Computed values

vapor-phase ligand metathesis of Ta(CH3)Cl4 with Al(CH3)3 giving Ta(CH3)2Cl3 and Al(CH3)2Cl
functional: ωB97X-D3(BJ)
Ta-Cl distance (reacting bond in the first reactant): 2.28 Å
Ta-Cl Mayer bond order (reacting bond in the first reactant): 1.19
Hirshfeld charge on the Ta in the first reactant: 0.63 e
Al-C distance (reacting bond in the second reactant): 1.96 Å
Al-C Mayer bond order (reacting bond in the second reactant): 1.05
Hirshfeld charge on the Al in the second reactant: 0.59 e